Relaxed structures from a DFT study of Sb at the coincidence interface of Cu(111) with Ru(0001)

They can include metastable forms and reference structures, such as a clean host or a free molecule. Learned potentials proposed many of the starting structures, and made any amorphous part.

A periodic cell (Cu90Ru48Sb), relaxed in r2SCAN with the first 25 atoms held:
139
Lattice="8.8487 2.1895 0 -6.3205 6.5684 0 0 0 23.3596" pbc="T T T"
Ru 1.865 1.82 19.224
Ru -0.64 2.51 19.224
Ru 6.286 2.876 19.211
Ru 3.736 3.631 19.201
Ru 1.248 4.398 19.211
Ru -1.245 5.075 19.206
Ru 5.706 5.415 19.201
Ru -3.764 5.81 19.211
Ru 3.176 6.228 19.201
Ru -6.305 6.564 19.224
Ru 0.625 6.946 19.206
Ru -1.931 7.631 19.206
Cu 0.414 1.442 21.442
Cu 3.009 1.428 21.478
Cu 5.542 1.465 21.459
Cu 1.751 3.516 21.503
Cu -0.872 3.696 21.478
Cu 6.797 3.752 21.503
Cu 0.398 5.747 21.459
Cu -4.779 5.815 21.503
Cu -2.171 5.871 21.459
Cu 1.633 7.959 21.478
Cu 4.341 3.645 21.597
Cu -3.459 3.742 21.597
Cu 2.886 5.696 21.597
Cu 1.688 0.74 0.166
Cu -2.118 2.924 0.213
Cu 0.396 2.896 0.166
Cu 2.968 2.905 0.214
Cu 5.53 2.897 0.224
Cu 8.024 2.89 0.165
Cu -3.392 5.146 0.224
Cu -0.875 5.102 0.179
Cu 1.648 5.052 0.225
Cu -2.087 7.306 0.179
Cu 0.428 7.254 0.179
Cu 2.937 7.267 0.214
Cu 4.212 5.095 0.277
Cu -0.845 2.162 2.239
Cu 1.678 2.191 2.24
Cu 6.769 2.161 2.244
Cu 0.398 4.355 2.246
Cu -5.878 6.561 2.24
Cu -3.363 6.586 2.246
Cu -0.838 6.556 2.23
Cu 4.228 2.188 2.253
Cu -2.118 4.37 2.253
Cu 2.942 4.365 2.288
Cu 5.488 4.358 2.285
Cu 1.694 6.543 2.254
Cu 4.221 6.567 2.287
Cu 0.434 1.453 4.306
Cu 2.946 1.478 4.291
Cu 5.494 1.454 4.281
Cu -3.358 3.632 4.334
Cu -0.847 3.614 4.294
Cu 1.676 3.649 4.321
Cu 4.217 3.644 4.334
Cu 6.758 3.619 4.317
Cu -4.606 5.845 4.318
Cu -2.099 5.831 4.282
Cu 0.434 5.827 4.284
Cu 2.968 5.837 4.336
Cu 1.729 8.021 4.291
Cu -0.826 5.045 6.287
Cu -2.139 7.322 6.284
Cu 0.492 7.325 6.285
Cu 1.699 0.741 6.377
Cu -2.093 2.877 6.387
Cu 0.429 2.903 6.381
Cu 2.937 2.938 6.385
Cu 5.482 2.921 6.371
Cu 8.041 2.913 6.379
Cu -3.351 5.087 6.37
Cu 1.713 5.114 6.375
Cu 4.23 5.103 6.406
Cu 3.002 7.309 6.387
Cu 4.148 2.257 8.444
Cu 6.79 2.265 8.445
Cu -3.428 6.544 8.441
Sb -0.819 6.567 8.396
Cu -0.813 2.173 8.484
Cu 1.688 2.185 8.48
Cu -2.105 4.268 8.45
Cu 0.495 4.316 8.451
Cu 2.964 4.407 8.479
Cu 5.471 4.357 8.478
Cu 4.262 6.548 8.478
Cu -5.868 6.583 8.482
Cu 1.811 6.606 8.453
Cu 2.89 1.332 10.541
Cu 5.353 1.522 10.509
Cu -2.042 5.687 10.515
Cu 0.566 5.95 10.525
Cu 0.441 1.456 10.592
Cu -3.31 3.59 10.586
Cu -0.679 3.639 10.555
Cu 4.154 3.646 10.582
Cu 1.758 3.671 10.56
Cu 6.705 3.689 10.557
Cu -4.609 5.768 10.556
Cu 3.005 5.899 10.59
Cu 1.649 8.161 10.552
Ru 3.399 2.19 12.831
Ru 0.823 2.883 12.818
Ru 7.815 3.248 12.817
Ru -1.721 3.638 12.832
Ru 5.297 4.001 12.833
Ru 2.734 4.69 12.835
Ru 4.607 6.562 12.835
Ru -4.851 6.931 12.818
Ru 2.107 7.234 12.831
Ru 0.178 5.406 12.87
Ru -2.346 6.222 12.871
Ru -0.376 7.997 12.869
Ru 1.893 1.808 14.94
Ru -0.642 2.529 14.94
Ru 6.319 2.901 14.947
Ru -1.281 5.083 14.94
Ru 0.636 6.902 14.941
Ru -1.898 7.652 14.939
Ru 2.528 8.731 14.942
Ru 3.79 3.636 14.96
Ru 1.263 4.351 14.95
Ru 5.674 5.448 14.96
Ru -3.804 5.816 14.951
Ru 3.163 6.175 14.964
Ru 3.363 2.168 17.101
Ru 0.833 2.902 17.101
Ru 7.789 3.257 17.102
Ru -1.689 3.625 17.1
Ru 5.258 3.985 17.119
Ru 2.728 4.731 17.119
Ru 0.201 5.457 17.083
Ru -2.317 6.185 17.085
Ru 4.639 6.548 17.12
Ru -4.846 6.915 17.102
Ru 2.102 7.281 17.1
Ru -0.428 8.001 17.085

A slab (Cu91Ru48Sb), relaxed in r2SCAN with the first 25 atoms held:
140
Lattice="8.8487 2.1895 0 -6.3205 6.5684 0 0 0 34.05" pbc="T T F"
Ru 1.866 1.82 12.896
Ru -0.639 2.51 12.896
Ru 6.286 2.876 12.884
Ru 3.737 3.631 12.874
Ru 1.248 4.398 12.884
Ru -1.245 5.075 12.879
Ru 5.706 5.415 12.874
Ru -3.764 5.81 12.884
Ru 3.176 6.228 12.874
Ru -6.305 6.564 12.896
Ru 0.625 6.947 12.879
Ru -1.93 7.631 12.879
Cu 0.414 1.442 15.114
Cu 5.542 1.466 15.132
Cu 0.399 5.747 15.132
Cu -2.17 5.871 15.132
Cu 3.009 1.429 15.15
Cu 1.751 3.516 15.176
Cu -0.872 3.696 15.15
Cu 6.798 3.752 15.176
Cu -4.779 5.815 15.176
Cu 1.633 7.959 15.15
Cu 4.342 3.646 15.269
Cu -3.458 3.742 15.269
Cu 2.887 5.697 15.269
Sb 6.308 2.895 4.365
Ru -1.002 1.091 6.468
Ru 3.339 2.169 6.518
Ru 0.831 2.896 6.511
Ru -1.694 3.645 6.518
Ru 5.209 4.042 6.472
Ru 2.727 4.731 6.513
Ru 0.194 5.452 6.507
Ru -2.329 6.18 6.508
Ru 4.618 6.548 6.513
Ru -4.856 6.921 6.512
Ru 2.109 7.267 6.516
Ru -0.454 7.943 6.467
Ru 1.885 1.807 8.613
Ru -0.641 2.535 8.62
Ru 6.309 2.901 8.603
Ru 3.78 3.633 8.611
Ru 1.255 4.36 8.6
Ru -1.274 5.087 8.599
Ru 5.676 5.453 8.612
Ru -3.804 5.819 8.6
Ru 3.152 6.186 8.604
Ru 0.623 6.916 8.606
Ru -1.908 7.646 8.606
Ru 2.521 8.741 8.619
Ru -2.32 6.185 10.749
Ru 3.359 2.17 10.781
Ru 0.833 2.907 10.777
Ru 7.782 3.261 10.779
Ru -1.69 3.631 10.783
Ru 5.255 3.987 10.786
Ru 2.727 4.734 10.783
Ru 0.201 5.461 10.75
Ru 4.636 6.55 10.784
Ru -4.848 6.915 10.778
Ru 2.1 7.282 10.783
Ru -0.433 8.007 10.752
Cu 1.681 0.73 17.212
Cu 0.392 2.89 17.213
Cu 8.015 2.884 17.212
Cu -0.878 5.096 17.229
Cu 0.419 7.249 17.228
Cu -2.094 7.297 17.229
Cu -2.122 2.917 17.258
Cu 2.961 2.895 17.258
Cu 5.521 2.889 17.27
Cu 1.644 5.049 17.27
Cu -3.396 5.136 17.271
Cu 4.206 5.087 17.314
Cu 2.928 7.262 17.257
Cu -0.856 2.156 19.299
Cu 1.669 2.172 19.298
Cu 4.213 2.17 19.315
Cu 6.749 2.151 19.309
Cu 0.391 4.346 19.308
Cu 5.474 4.35 19.332
Cu -2.126 4.36 19.315
Cu 2.932 4.352 19.332
Cu -5.9 6.546 19.299
Cu -0.853 6.544 19.303
Cu 1.675 6.534 19.315
Cu -3.379 6.566 19.309
Cu 4.204 6.552 19.332
Cu 0.408 1.43 21.368
Cu 2.934 1.437 21.374
Cu 5.467 1.429 21.374
Cu -3.385 3.62 21.386
Cu -0.862 3.615 21.374
Cu 1.665 3.619 21.377
Cu 4.2 3.62 21.386
Cu 6.731 3.614 21.378
Cu -4.646 5.815 21.378
Cu -2.122 5.812 21.374
Cu 0.405 5.807 21.374
Cu 2.936 5.809 21.386
Cu 1.678 7.996 21.374
Cu 1.669 0.701 23.438
Cu -2.124 2.887 23.442
Cu 0.403 2.888 23.438
Cu 2.931 2.89 23.442
Cu 5.461 2.888 23.442
Cu 7.991 2.888 23.439
Cu -3.387 5.08 23.442
Cu -0.861 5.078 23.438
Cu 1.667 5.078 23.442
Cu 4.197 5.079 23.447
Cu -2.124 7.27 23.438
Cu 0.405 7.268 23.437
Cu 2.934 7.269 23.442
Cu -0.863 2.152 25.497
Cu 1.665 2.153 25.497
Cu 4.194 2.153 25.498
Cu 6.723 2.152 25.496
Cu -2.127 4.342 25.497
Cu 0.401 4.341 25.497
Cu 2.93 4.342 25.5
Cu 5.458 4.341 25.501
Cu -5.918 6.532 25.497
Cu -3.391 6.532 25.497
Cu -0.863 6.532 25.495
Cu 1.666 6.532 25.497
Cu 4.195 6.532 25.5
Cu 0.401 1.42 27.539
Cu 2.93 1.421 27.539
Cu 5.458 1.42 27.538
Cu -3.39 3.609 27.541
Cu -0.862 3.609 27.539
Cu 1.665 3.61 27.539
Cu 4.194 3.61 27.542
Cu 6.723 3.609 27.54
Cu -4.654 5.8 27.539
Cu -2.126 5.8 27.537
Cu 0.402 5.799 27.537
Cu 2.93 5.799 27.541
Cu 1.666 7.988 27.538

A slab (Cu91Ru48Sb), relaxed in r2SCAN with the first 25 atoms held:
140
Lattice="8.8487 2.1895 0 -6.3205 6.5684 0 0 0 34.05" pbc="T T F"
Ru 1.866 1.82 12.896
Ru -0.639 2.51 12.896
Ru 6.286 2.876 12.884
Ru 3.737 3.631 12.874
Ru 1.248 4.398 12.884
Ru -1.245 5.075 12.879
Ru 5.706 5.415 12.874
Ru -3.764 5.81 12.884
Ru 3.176 6.228 12.874
Ru -6.305 6.564 12.896
Ru 0.625 6.947 12.879
Ru -1.93 7.631 12.879
Cu 0.414 1.442 15.114
Cu 5.542 1.466 15.132
Cu 0.399 5.747 15.132
Cu -2.17 5.871 15.132
Cu 3.009 1.429 15.15
Cu 1.751 3.516 15.176
Cu -0.872 3.696 15.15
Cu 6.798 3.752 15.176
Cu -4.779 5.815 15.176
Cu 1.633 7.959 15.15
Cu 4.342 3.646 15.269
Cu -3.458 3.742 15.269
Cu 2.887 5.697 15.269
Sb 0.408 1.44 4.333
Ru 3.376 2.178 6.502
Ru 0.836 2.927 6.473
Ru 7.76 3.256 6.478
Ru -1.709 3.641 6.5
Ru 5.253 3.996 6.519
Ru 2.73 4.728 6.518
Ru 0.199 5.457 6.513
Ru -2.326 6.185 6.514
Ru 4.626 6.547 6.518
Ru -4.836 6.899 6.473
Ru 2.095 7.263 6.5
Ru -0.434 8.008 6.514
Ru 1.887 1.809 8.61
Ru -0.643 2.536 8.611
Ru 6.3 2.9 8.642
Ru 3.777 3.634 8.596
Ru 1.259 4.37 8.64
Ru -1.269 5.087 8.591
Ru 5.679 5.449 8.596
Ru -3.796 5.812 8.64
Ru 3.157 6.189 8.595
Ru 0.624 6.921 8.59
Ru -1.911 7.644 8.591
Ru 2.52 8.739 8.61
Ru 3.362 2.171 10.774
Ru 0.833 2.906 10.771
Ru 7.786 3.262 10.771
Ru -1.692 3.631 10.774
Ru 5.253 3.991 10.791
Ru 2.731 4.735 10.789
Ru 0.199 5.464 10.756
Ru -2.316 6.186 10.755
Ru 4.635 6.547 10.79
Ru -4.849 6.916 10.771
Ru 2.1 7.282 10.774
Ru -0.433 8.002 10.757
Cu 1.681 0.729 17.213
Cu 0.393 2.889 17.213
Cu 8.016 2.883 17.213
Cu -0.877 5.096 17.229
Cu 0.42 7.249 17.229
Cu -2.094 7.295 17.229
Cu -2.122 2.916 17.258
Cu 2.962 2.894 17.257
Cu 5.521 2.888 17.27
Cu 1.644 5.047 17.27
Cu -3.395 5.136 17.27
Cu 4.206 5.087 17.315
Cu 2.929 7.26 17.257
Cu 6.75 2.15 19.311
Cu -0.855 2.154 19.299
Cu 1.67 2.17 19.299
Cu 4.213 2.168 19.314
Cu 0.392 4.344 19.31
Cu 2.933 4.349 19.332
Cu 5.475 4.347 19.333
Cu -2.125 4.357 19.315
Cu -5.899 6.544 19.299
Cu -0.852 6.542 19.304
Cu 1.676 6.532 19.314
Cu -3.378 6.564 19.311
Cu 4.205 6.55 19.333
Cu 0.409 1.426 21.37
Cu 2.936 1.434 21.375
Cu 5.468 1.426 21.375
Cu -3.383 3.616 21.387
Cu -0.861 3.612 21.375
Cu 1.666 3.616 21.379
Cu 4.201 3.616 21.387
Cu 6.733 3.611 21.379
Cu -4.645 5.811 21.38
Cu -2.12 5.809 21.375
Cu 0.406 5.804 21.375
Cu 2.937 5.806 21.387
Cu 1.679 7.992 21.375
Cu 1.67 0.698 23.44
Cu -2.122 2.883 23.445
Cu 0.404 2.884 23.44
Cu 2.932 2.886 23.444
Cu 5.463 2.884 23.443
Cu 7.992 2.884 23.44
Cu -3.386 5.076 23.444
Cu -0.859 5.073 23.439
Cu 1.668 5.074 23.443
Cu 4.198 5.075 23.448
Cu -2.122 7.265 23.439
Cu 0.407 7.264 23.439
Cu 2.935 7.265 23.445
Cu -0.861 2.146 25.5
Cu 1.666 2.148 25.499
Cu 4.195 2.147 25.499
Cu 6.724 2.147 25.498
Cu -2.125 4.337 25.5
Cu 0.402 4.336 25.498
Cu 2.93 4.337 25.502
Cu 5.459 4.336 25.502
Cu -5.917 6.527 25.5
Cu -3.389 6.527 25.498
Cu -0.861 6.526 25.497
Cu 1.667 6.527 25.499
Cu 4.196 6.527 25.502
Cu 0.403 1.415 27.542
Cu 2.931 1.415 27.54
Cu 5.46 1.414 27.54
Cu -3.389 3.604 27.544
Cu -0.861 3.604 27.542
Cu 1.667 3.604 27.542
Cu 4.195 3.604 27.543
Cu 6.724 3.604 27.543
Cu -4.653 5.794 27.542
Cu -2.125 5.794 27.54
Cu 0.403 5.793 27.54
Cu 2.931 5.794 27.543
Cu 1.667 7.983 27.541

A slab (Cu90Ru48Sb), relaxed in r2SCAN with the first 25 atoms held:
139
Lattice="8.8487 2.1895 0 -6.3205 6.5684 0 0 0 34.05" pbc="T T F"
Ru 1.866 1.82 12.896
Ru -0.639 2.51 12.896
Ru 6.286 2.876 12.884
Ru 3.737 3.631 12.874
Ru 1.248 4.398 12.884
Ru -1.245 5.075 12.879
Ru 5.706 5.415 12.874
Ru -3.764 5.81 12.884
Ru 3.176 6.228 12.874
Ru -6.305 6.564 12.896
Ru 0.625 6.947 12.879
Ru -1.93 7.631 12.879
Cu 0.414 1.442 15.114
Cu 5.542 1.466 15.132
Cu 0.399 5.747 15.132
Cu -2.17 5.871 15.132
Cu 3.009 1.429 15.15
Cu 1.751 3.516 15.176
Cu -0.872 3.696 15.15
Cu 6.798 3.752 15.176
Cu -4.779 5.815 15.176
Cu 1.633 7.959 15.15
Cu 4.342 3.646 15.269
Cu -3.458 3.742 15.269
Cu 2.887 5.697 15.269
Ru 3.356 2.174 6.51
Ru 0.827 2.9 6.51
Ru 7.785 3.263 6.51
Ru -1.699 3.627 6.51
Ru 5.254 3.995 6.513
Ru 2.727 4.726 6.512
Ru 0.198 5.454 6.506
Ru -2.33 6.186 6.507
Ru 4.624 6.549 6.513
Ru -4.856 6.918 6.51
Ru 2.098 7.28 6.51
Ru -0.433 8.009 6.507
Ru 1.885 1.807 8.614
Ru -0.643 2.534 8.614
Ru 6.309 2.902 8.608
Ru 3.78 3.632 8.607
Ru 1.255 4.361 8.607
Ru -1.275 5.088 8.6
Ru 5.677 5.453 8.607
Ru -3.803 5.819 8.608
Ru 3.152 6.186 8.606
Ru 0.624 6.917 8.6
Ru -1.909 7.646 8.6
Ru 2.519 8.74 8.614
Ru 3.361 2.171 10.776
Ru 0.833 2.907 10.78
Ru 7.784 3.262 10.782
Ru -1.691 3.63 10.776
Ru 5.254 3.989 10.789
Ru 2.728 4.734 10.788
Ru 0.201 5.462 10.754
Ru -2.318 6.185 10.754
Ru 4.636 6.55 10.788
Ru -4.848 6.915 10.78
Ru 2.1 7.283 10.776
Ru -0.432 8.005 10.754
Cu 1.68 0.726 17.214
Cu 0.391 2.884 17.214
Cu 8.015 2.879 17.212
Cu -0.878 5.093 17.231
Cu 0.419 7.245 17.229
Cu -2.095 7.292 17.228
Cu -2.123 2.913 17.258
Cu 2.959 2.89 17.258
Cu 5.52 2.882 17.271
Cu 1.641 5.043 17.267
Cu -3.397 5.131 17.271
Cu 4.204 5.083 17.314
Cu 2.927 7.256 17.259
Cu -0.859 2.146 19.298
Cu 6.749 2.142 19.312
Cu 1.666 2.163 19.301
Cu 4.21 2.161 19.316
Cu 0.389 4.338 19.309
Cu 2.93 4.343 19.33
Cu 5.472 4.34 19.331
Cu -2.127 4.352 19.314
Cu -5.902 6.537 19.3
Cu -0.855 6.539 19.306
Cu 1.67 6.523 19.317
Cu 4.202 6.542 19.331
Cu -3.379 6.557 19.31
Cu 0.403 1.416 21.366
Cu 2.932 1.423 21.373
Cu 5.466 1.422 21.38
Cu -3.387 3.606 21.383
Cu -0.867 3.6 21.373
Cu 1.662 3.607 21.376
Cu 4.196 3.609 21.386
Cu 6.728 3.6 21.379
Cu -4.646 5.801 21.377
Cu -2.123 5.799 21.376
Cu 0.397 5.792 21.38
Cu 2.933 5.797 21.387
Cu 1.679 7.979 21.378
Cu 1.664 0.683 23.436
Cu -2.129 2.867 23.444
Cu 0.4 2.869 23.434
Cu 2.926 2.871 23.439
Cu 7.988 2.867 23.436
Cu -3.388 5.06 23.443
Cu -0.871 5.053 23.445
Cu 1.66 5.06 23.439
Cu 4.194 5.062 23.45
Cu -2.127 7.254 23.436
Cu 0.402 7.25 23.442
Cu 5.455 2.879 23.453
Cu 2.94 7.248 23.452
Cu -0.863 2.134 25.489
Cu 1.662 2.134 25.487
Cu 4.193 2.139 25.496
Cu 6.717 2.141 25.491
Cu -2.147 4.314 25.517
Cu 0.391 4.322 25.495
Cu 2.925 4.32 25.492
Cu 5.456 4.343 25.525
Cu -5.919 6.507 25.497
Cu -3.397 6.516 25.488
Cu -0.872 6.506 25.488
Cu 1.671 6.512 25.491
Cu 4.208 6.503 25.521
Cu 0.407 1.393 27.525
Cu 2.926 1.411 27.524
Cu 5.455 1.392 27.522
Cu -0.83 3.585 27.55
Cu 1.65 3.583 27.525
Cu -2.112 5.814 27.549
Cu 0.403 5.784 27.522
Cu 1.653 7.971 27.525
Cu 4.166 3.559 27.552
Cu 6.739 3.554 27.553
Cu -4.675 5.813 27.553
Cu 2.884 5.778 27.551
Sb -3.396 3.587 28.201
